Simulation summary

When the 24 Ga atoms in amorphous In-Ga mixed oxide with a molar In-to-Ga ratio of 2:1 (undefected host, quenched structure no. 8) is calculated with r²SCAN with semicore states (remark: such values missed their lab check; a learned potential made the glass), the overall mean magnitude of the ⁷¹Ga NMR quadrupolar coupling C_Q is 16.2 MHz, the mean abs(C_Q) of ⁷¹Ga (10 sites, Ga–O CN = 4) is 16.0 MHz and the mean abs(C_Q) of ⁷¹Ga (12 sites, Ga–O CN = 5) is 14.9 MHz.

When the 36 Ga atoms in In-Ga-Zn oxide (amorphous, 1:2:1 metal atomic ratio) (undefected host, quenched structure no. 7) is calculated with r²SCAN with semicore states (remark: such values missed their lab check; a learned potential made the glass), the overall mean magnitude of the ⁷¹Ga NMR quadrupolar coupling C_Q is 16.9 MHz, the mean abs(C_Q) of ⁷¹Ga (20 sites, Ga–O CN = 4) is 16.4 MHz and the mean abs(C_Q) of ⁷¹Ga (16 sites, Ga–O CN = 5) is 17.5 MHz.